CCSD(T)//ωB97X-D3(BJ) run on the gas-phase dissociative ionization e⁻ + ScCl2(OiPr) → ScCl(OiPr)⁺ + Cl + 2 e⁻ (remark: not checked against measurements) finished: thermodynamic threshold (T = 0 K) = 11.56 eV
r2SCAN-D4//ωB97X-D3(BJ) run on gas-phase dissociative electron attachment e⁻ + SbH(NEtMe)2 → Sb(NEtMe)2 + H⁻ (remark: not checked against measurements) finished: thermodynamic threshold (T = 0 K) = 1.91 eV
PBE0-D3(BJ)//ωB97X-D3(BJ) run on gas-phase dissociative ionization e⁻ + Mg(tBu)2 → Mg(tBu) + tBu⁺ + 2 e⁻ (remark: not checked against measurements) finished: thermodynamic threshold (T = 0 K) = 8.44 eV
ωB97M-V//ωB97X-D3(BJ) run on EI channel yielding rearranged C5HF6O2⁺ and neutral Mg(OH) from gas-phase Mg(OH)(C5HF6O2), with 2 electrons outgoing, hfac: hexafluoroacetylacetonato (remark: not checked against measurements) finished: thermodynamic threshold (T = 0 K) = 15.39 eV
B2GP-PLYP-D3(BJ)//ωB97X-D3(BJ) run on the gas-phase dissociative ionization e⁻ + MgCp(NHtBu) → MgCp⁺ + NHtBu + 2 e⁻ (remark: not checked against measurements) finished: thermodynamic threshold (T = 0 K) = 9.89 eV
ωB97M-V//ωB97X-D3(BJ) run on gas-phase dissociative ionization e⁻ + La(OH)(OEt)2 → La(OEt)2 + OH⁺ + 2 e⁻ (remark: not checked against measurements) finished: thermodynamic threshold (T = 0 K) = 18.20 eV
CCSD(T)//ωB97X-D3(BJ) run on the gas-phase dissociative electron attachment e⁻ + Sc(NCO)3 → Sc(NCO)2 + NCO⁻ (remark: not checked against measurements) finished: thermodynamic threshold (T = 0 K) = 1.85 eV
CCSD(T)//ωB97X-D3(BJ) run on the gas-phase dissociative electron attachment e⁻ + GaMe2(iBu) → GaMe2⁻ + iBu (remark: not checked against measurements) finished: thermodynamic threshold (T = 0 K) = 2.13 eV
r2SCAN-D4//ωB97X-D3(BJ) run on gas-phase dissociative ionization e⁻ + CoCp(SMe2) → Co(SMe2)⁺ + Cp + 2 e⁻ (remark: not checked against measurements) finished: thermodynamic threshold (T = 0 K) = 9.66 eV
r2SCAN-D4//ωB97X-D3(BJ) run on gas-phase dissociative electron attachment e⁻ + Fe(cod) → Fe⁻ + cod, cod: 1,5-cyclooctadiene (remark: not checked against measurements) finished: thermodynamic threshold (T = 0 K) = 1.44 eV
B2GP-PLYP-D3(BJ)//ωB97X-D3(BJ) run on gas-phase ion-pair formation e⁻ + MgCl(NEtMe) → Mg(NEtMe)⁺ (rearranged) + Cl⁻ + e⁻ (remark: not checked against measurements) finished: thermodynamic threshold (T = 0 K) = 7.95 eV
PBE0-D3(BJ)//ωB97X-D3(BJ) run on gas-phase electron-impact dipolar dissociation of Pt(CO)2(C4H8O) to Pt(CO)2⁻ + C4H8O⁺ + e⁻, thf: tetrahydrofuran (remark: not checked against measurements) finished: thermodynamic threshold (T = 0 K) = 8.30 eV
PBE0-D3(BJ)//ωB97X-D3(BJ) run on gas-phase dissociative ionization e⁻ + Cu(MeCp)2 → Cu(MeCp)⁺ + MeCp + 2 e⁻ (remark: not checked against measurements) finished: thermodynamic threshold (T = 0 K) = 9.32 eV
PBE0-D3(BJ)//ωB97X-D3(BJ) run on the gas-phase dissociative ionization e⁻ + Mn(CF3)(CO)4 → Mn(CF3)(CO)3⁺ (rearranged) + CO + 2 e⁻ (remark: not checked against measurements; a ground state's spin is unsure) finished: thermodynamic threshold (T = 0 K) = 9.11 eV
PBE0-D3(BJ)//ωB97X-D3(BJ) run on gas-phase dissociative electron attachment e⁻ + TeH(hmds) → Te(hmds)⁻ + H, hmds: bis(trimethylsilyl)amido (remark: not checked against measurements) finished: thermodynamic threshold (T = 0 K) = 0.55 eV
PBE0-D3(BJ)//ωB97X-D3(BJ) run on the gas-phase dissociative ionization e⁻ + Co(CO)2(NO)(thf) → Co(CO)2(thf) + NO⁺ + 2 e⁻, thf: tetrahydrofuran (remark: not checked against measurements) finished: thermodynamic threshold (T = 0 K) = 11.46 eV